ωB97X-D3(BJ) run on gaseous GaO2, name: gallium dioxide finished: length of the shortest bond between central Ga and ligand O = 1.640 Å, maximum centre-to-ligand Ga–O distance = 1.769 Å, θ(O–Ga–O) = 180 deg